monoclinic AgCoTe4 (#12)
functional: r2SCAN+rVV10
Ag 4d PDOS at E_F (states/eV/Ag atom): 0.047
Co 3d PDOS at E_F (states/eV/Co atom): 0.40
Te 5s PDOS at E_F (states/eV/Te atom): 0.016
Te 5p PDOS at E_F (states/eV/Te atom): 0.31